First-principles data

crystal & space group & theory & result \\
\hline
ZnAl3 & R-3m & r²SCAN & unscreened plasma energy of free electrons 10.74 eV; least unscreened plasma energy over polarisations 10.60 eV; lowest plasmon 15.53 eV; plasmonic quality −ε1/ε2 at 633 nm 1.4; sunlight absorbed by an opaque piece 11 %; daylight through a 10 nm film 8 % \\
Zr2Pt9Au & P4/mmm & r²SCAN & unscreened plasma energy of free electrons 4.33 eV; least unscreened plasma energy over polarisations 3.42 eV; sunlight absorbed by an opaque piece 39 %; daylight through a 10 nm film 11 %; width of hyperbolic range 0.00 eV; mean interband ε2 from 800 to 2500 nm 31 \\